compound; space group; method; remark; compression modulus [GPa]
MnCoHfSi₂; I4̄m2; PBEsol; -; 199
V4Fe4Zn3Cu; I4mm; SevenNet-0 (machine-learned potential); -; 177
NbWMo₄; Cmmm; r2SCAN; -; 265
Rh₄CuAl₅; P4/mmm; PET-OMat-S (machine-learned potential); -; 170
Al₄SnSb₂Se; I4̄2m; r2SCAN; -; 54
LiMgBN2; I-4m2; AM05+U; -; 82
Sc₂AsSbO₈; Cmmm; PBEsol; -; 192
Ti₂NbAl; P4/mmm; r2SCAN; -; 128
BaMgCu₂P₂; P3̄m1; SevenNet-0 (machine-learned potential); -; 81
MgInFeCl₆; P312; MACE-MPA-0 (machine-learned potential); -; 8
uranium dibismuthide; P4/nmm; MACE-MPA-0 (machine-learned potential); not the ground state; 63
YFe; P6₃/mmc; PET-OMat-S (machine-learned potential); -; 81